Simulation summary

According to r²SCAN, As substituting for Zr at the I2 intrinsic stacking fault on (0001) in hexagonal Zr (space group P6_3/mmc, No. 194) has a distance from As to its nearest atom (on the site nearest the fault plane) of 3.08 Å, a distance from As to its nearest atom (far from the fault) of 3.097 Å and a relaxation volume (far from the fault) of -12.9 Å³. According to r²SCAN, N-site As at an a-type TED in hexagonal Ga1 N1 (space group P6_3mc, No. 186) (Burgers vector 1/3⟨11-20⟩, line along [0001], glide plane (1-100), core structure: 5/7 ring, one defect per 10.4 Å of line) has a distance from As to its nearest atom (in the bulk, charge 0) of 2.26 Å, a Löwdin charge of As (in the bulk, charge 0) of -0.21 e and a relaxation volume (in the bulk, charge 0) of 17.1 Å³.